First-principles data

| Formula | Symmetry | Case | Method | Remark | Result |
|---|---|---|---|---|---|
| L12 Sc$_3$In | - | - | PBEsol | - | density of states within about 0.4 eV of the Fermi level 1.428 states/eV per atom |
| MnGa$_3$ | No. 69 | - | HISS | - | density of states within about 0.4 eV of the Fermi level 0.318 states/eV per atom; spin polarisation near the Fermi level -1.64 %; largest spin moment on one atom 4.404 μB |
| IrGe4 | C2/c | neutral Ir interstitial, 30-atom cell | optB86b-vdW | doubtful: the cells may differ in a second way, such as a distortion that only some of them made, so their differences needn't come from the stated change | density of states within about 0.4 eV of the Fermi level 0.254 states/eV per atom |
| Ru$_3$RhCo$_5$ | No. 42 | - | PBEsol | - | density of states within about 0.4 eV of the Fermi level 1.405 states/eV per atom; spin polarisation near the Fermi level 0.05 %; largest spin moment on one atom 0.750 μB; energy of mixing from Rh4Co5 and Ru4Co5 in the I4/mmm structure 1.722 meV/atom |
| MnFe$_{11}$Pt$_2$Pd$_2$ | No. 38 | neutral Mn on the Pd site, 32-site supercell | optPBE-vdW | doubtful | density of states within about 0.4 eV of the Fermi level 1.237 states/eV per atom; spin polarisation near the Fermi level -26.75 %; net spin moment of the cell 60.34 μB; largest spin moment on one atom 3.201 μB |
| Y2PtAl6Ge4 | R-3m | - | SOGGA11 | - | density of states within about 0.4 eV of the Fermi level 0.226 states/eV per atom |
| Ti$_2$TaB$_6$ | No. 191 | C incorporated on the B sublattice, 1 in every 18 substituted | HSE06 | - | density of states within about 0.4 eV of the Fermi level 0.197 states/eV per atom |
| Hf$_4$FeGa | No. 124 | - | PBEsol | - | density of states within about 0.4 eV of the Fermi level 1.141 states/eV per atom |
| Hf$_3$Zn$_3$N | No. 227 | - | N12 | - | density of states within about 0.4 eV of the Fermi level 0.605 states/eV per atom |
| 2H-NbSe$_2$ | - | - | LDA | - | density of states within about 0.4 eV of the Fermi level 0.755 states/eV per atom |
| HfZr2Se3Te3 | P3m1 | neutral Te vacancy (site 2 of 3), 36-atom cell | HSE06+D3(BJ) | - | density of states within about 0.4 eV of the Fermi level 0.214 states/eV per atom |
| Au$_3$Cu$_2$ | No. 139 | Pt incorporated on the Cu sublattice, 1 in every 10 substituted | HSE06 | - | density of states within about 0.4 eV of the Fermi level 0.220 states/eV per atom |
| Ru$_4$NiGe$_5$ | No. 12 | - | r2SCAN+rVV10 | - | density of states within about 0.4 eV of the Fermi level 0.519 states/eV per atom |
| Ni$_2$CuAl$_3$ | No. 11 | neutral O in an interstitial position, 24-site supercell | HISS | - | density of states within about 0.4 eV of the Fermi level 0.199 states/eV per atom |
| Ba$_2$Cu$_4$SnSb$_3$ | No. 115 | neutral Ba vacancy, 30-site supercell | r2SCAN+D3(BJ)-ATM | - | density of states within about 0.4 eV of the Fermi level 0.382 states/eV per atom |
| TaNbInC | No. 187 | neutral Ta on the In site (next to 6 In and 6 Ta), 32-site supercell | PBEsol | - | density of states within about 0.4 eV of the Fermi level 0.390 states/eV per atom |